Simulation summary

Mn2LaBSi2 (P4/mmm), substitutional nitrogen on the boron site (N_{B}), 1 in 4 by LDA (remark: doubtful: it includes the strain energy of another functional's geometry) → ΔE_sub 1.38 eV
Fe3O4 (Fd-3m), substitutional bromine on the iron site (Br_{Fe}) (4-fold site), 1 in 12 by PBEsol → unit cell dimension a 8.239 Å, ⟨d⟩ from the doped site to its 4 NNs 2.260 Å, ΔV_atom/V_atom 7.251 %
(100) AlInCu2S4 surface (I-42m), 13.5 Å film by r2SCAN → calculated band gap Eg 0.77 eV
V2W3N5 (P-6m2), Sn substituting for V, 1 in 8 by PET-MAD-S 1.6 (machine-learned potential) → ΔE_sub 5.84 eV
YCuOSe (P4/nmm), (100) surface, 3.8 Å film by HISS → EA 2.67 eV
GdBaO3 (R-3c) by HSE06 → electronic DOS in a window of about ±0.2 eV centered on the Fermi energy 0.140 states/eV per atom, spin polarisation in the vicinity of the Fermi level 100 %, largest single-site spin moment (m_max) 6.791 μB
(010) GaCuBeSe3 surface (Cm), 7.7 Å film by PET-OMAD-S+D3(BJ) (machine-learned potential) → E_surf 0.72 J m-2
Ga3InTe2S2 (Pm) by r²SCAN+D3(BJ) → bulk modulus K 28 GPa